Computed values

HSE06 gives TlNbO₃ in Fd-3m a theoretical VBM–CBM gap of 1.1 eV.